crystal, symmetry, case, method, remark, highest optical phonon frequency at Γ [1/cm]
Ru3Al5, P4mm, -, PET-OMat-S (machine-learned potential), without LO-TO splitting, 383
Ba2SH2, I4/mmm, -, HSE06, without LO-TO splitting, 899
CGe3Si6, Imm2, -, GFN1-xTB (tight binding), without LO-TO splitting, 466
YAuSTe, R-3m, -, PBEsol, without LO-TO splitting, 286
Zr4GeSi, I422, -1.5% isotropic strain within the (100) plane, r2SCAN, without LO-TO splitting, 332
CrTiSi3C5, P3m1, +1% isotropic strain within the (0001) plane, r2SCAN, without LO-TO splitting, 821
LiMoOsAl, F-43m, "+2.4% biaxial strain in the (001) plane, other dimensions held", HSE06, without LO-TO splitting, 460
HgPbCl6, R-3, -, PBEsol, without LO-TO splitting, 255
Zn2SSe, I-42d, +1% isotropic strain within the (110) plane, HSE06, without LO-TO splitting, 301
L12 Pt3Al, -, -2.4% isotropic strain within the (001) plane, HSE06, without LO-TO splitting, 238
V3W5, Im-3m, -, HSE06, without LO-TO splitting, 307
Cd2Zn2Se3Te, Pm, +4.5% shear deformation between [001] and [010], Stillinger-Weber (force field), without LO-TO splitting, 306